[rev-vdW-DF2] surface reaction CHCCHCHCC* + O* ⟶ CCCHCHCC* + OH* on the Mo(110) slab (remark: this method missed its lab check): activation barrier from the separately adsorbed reactants = 1.85 eV
[RPBE//rev-vdW-DF2] the reaction Ir(MeCp)(cod)* + O* → Ir(cyclo[C(CH2)CHCHCHCH])(cod)* + OH* on Ir(111), cod: 1,5-cyclooctadiene: activation barrier from the separately adsorbed reactants = 1.45 eV
[RPBE//rev-vdW-DF2] surface reaction CH3C(O)CHC(CH2)O* + O* ⟶ CH2C(O)CHC(CH2)O* + OH* on the Ru(0001) slab (remark: the barrier may be too low, as DFT didn't follow the whole path): activation barrier from the separately adsorbed reactants = 1.10 eV
[r²SCAN+rVV10//rev-vdW-DF2] N(CH3)2* + N2H4* → HN(CH3)2* + NH2NH* step on the (100) surface of TiN with mixed N/Ti termination (remark: the same calculation in rev-vdW-DF2 missed its lab check; a lower minimum lies just before the saddle; the top lies below the separated reactants or products): activation barrier from the separately adsorbed reactants = -0.42 eV